DFT results

heazlewoodite (Ni3S2), (0001) surface, 7.0 Å thick layer / r²SCAN / surface energy: 1.44 J/m^2
Au3Cu7(100) slab (C2/m, no. 12), 6.6 Å thick layer / PET-OMat-S (machine-learned potential) / surface energy: 1.33 J/m^2
TaSnSe2(11-20) slab (P-6m2, no. 187), 10.2 Å thick layer / GGA-PBEsol / surface energy: 0.97 J/m^2
Ir8Rh2Co (C2/m), (001) surface, 11.6 Å film / r²SCAN / surface energy: 3.01 J/m^2
La3Au4Sn2(010) slab (C2/m, no. 12), 4.7 Å thick layer / PET-OMat-S (machine-learned potential) / surface energy: 0.85 J/m^2
CaCu2S2(11-20) slab (P-3m1, no. 164), 7.7 Å thick layer / GGA-PBEsol / surface energy: 0.68 J/m^2
Ag5Sn(010) slab (C2/m, no. 12), 8.8 Å thick layer / PET-OMAD-S (machine-learned potential) / surface energy: 1.09 J/m^2
CrIr(11-20) slab (P-6m2, no. 187), 6.6 Å thick layer / HSE (remark: doubtful: it includes the strain energy of another functional's geometry) / surface energy: 3.14 J/m^2
Au8In (C2/m), (100) surface, 4.3 Å film / GGA-PBEsol / surface energy: 1.18 J/m^2
MoPd8(110) slab (I4/mmm, no. 139), 11.6 Å thick layer / MEAM (force field) / surface energy: 1.62 J/m^2
CaScSb(100) slab (I4/mmm, no. 139), 4.5 Å thick layer / vdW-DF-cx (remark: doubtful: it includes the strain energy of another functional's geometry) / surface energy: 1.16 J/m^2
Pb2FeTaO6(100) slab (I4/m, no. 87), 5.6 Å thick layer / r2SCAN+rVV10 (remark: not the ground state; doubtful: it includes the strain energy of another functional's geometry) / surface energy: 0.69 J/m^2
MgZrRh (Pnma), (100) surface, 11.1 Å film / HSE (remark: doubtful: it includes the strain energy of another functional's geometry) / surface energy: 1.77 J/m^2
K2GeF6(110) slab (Fm-3m, no. 225), 11.6 Å thick layer / r²SCAN / surface energy: 0.20 J/m^2
Sc2W2C3(001) slab (C2/m, no. 12), 10.3 Å thick layer / WC (remark: doubtful: it includes the strain energy of another functional's geometry) / surface energy: 2.38 J/m^2
FeB4 (Pnnm), (001) surface, 7.5 Å film / r²SCAN (remark: doubtful: it includes the strain energy of another functional's geometry) / surface energy: 2.60 J/m^2